* Si₂Zr in Cmcm, no. 63, bismuth diffusion by exchange with a vacancy, substitutional on the Si site, bound to V_Si, lattice parameters c < a < b: PBEsol on r²SCAN geometries (remark: not checked against measurements; activation energies built on it missed their lab check) migration energy along [100] 1.00 eV, upper bound on E_m for in-plane migration in (010) 1.01 eV, upper bound on the migration barrier for three-dimensional diffusion 2.68 eV, E_saddle,max (solute hops) − E_min (solute–vacancy pair) 0.40 eV
* Al₂Pt in Fm-3m, no. 225, potassium diffusion by exchange with a vacancy, substitutional on the Al site, paired with V_Al: PBEsol on r²SCAN geometries (remark: not checked against measurements; activation energies built on it missed their lab check) migration energy for three-dimensional diffusion 1.72 eV
* Ag in Fm-3m, no. 225, lanthanum diffusion by exchange with a vacancy, substitutional on the Ag site, paired with V_Ag: optB86b-vdW on r²SCAN geometries (remark: not checked against measurements) migration energy for three-dimensional diffusion 0.58 eV, E_saddle,max (solute hops) − E_min (solute–vacancy pair) 0.12 eV, E_b(solute–vacancy), with E_b > 0 for attraction 0.35 eV
* CNb in Fm-3m, no. 225, magnesium diffusion by exchange with a vacancy, substitutional on the Nb site, paired with V_Nb: optB86b-vdW on r²SCAN geometries (remark: not checked against measurements; activation energies built on it missed their lab check) migration energy for three-dimensional diffusion 5.08 eV, E_saddle,max (solute hops) − E_min (solute–vacancy pair) 2.79 eV
* TaN in P-6m2, Rh migration by the vacancy mechanism, on Ta's site, paired with a vacancy of Ta: RPBE on r²SCAN geometries (remark: not checked against measurements; activation energies built on it missed their lab check) migration energy in the (001) plane 3.44 eV, upper bound on the migration barrier for three-dimensional diffusion 4.09 eV, E_saddle,max (solute hops) − E_min (solute–vacancy pair) 2.88 eV
* NbSi₂ in P6₂22, no. 180, interstitial rhodium (Rhᵢ) diffusion: r2SCAN meta-GGA (remark: not checked against measurements) migration energy along [100] 1.78 eV, migration energy for three-dimensional diffusion 2.11 eV, solution energy at the highest saddle point, relative to bulk Rh 3.65 eV
* diffusion of the pair of substitutional S and a vacancy on Si sites along the coincidence interface of C54 TiSi2(001) with two sheets of graphene, matched at 1:4 surface cells, rotated by 0.1°, graphene strained by -2.8% and -3.4%, with a the shortest axis and c the longest: RPBE+D4 (remark: the same calculation in r2SCAN missed its lab check; an idealized interface; its electronic state is unsure; its dispersion energy is unsure) migration barrier along [110] 2.18 eV, in-plane diffusion barrier normal to [110] 2.18 eV, migration barrier along the easiest direction, referenced to bulk 1.12 eV, migration barrier in the easiest direction minus the bulk's, plus the segregation energy -1.72 eV
* CMo₂ in Pbcn, no. 60, scandium diffusion by exchange with a vacancy, Mo-site substitution plus Mo vacancy, a < c < b cell convention: r2SCAN meta-GGA (remark: not checked against measurements; activation energies built on it missed their lab check) migration energy along [100] 2.70 eV, upper bound on E_m for in-plane migration in (010) 2.72 eV, upper bound on the migration barrier for three-dimensional diffusion 2.78 eV, E_saddle,max (solute hops) − E_min (solute–vacancy pair) 2.41 eV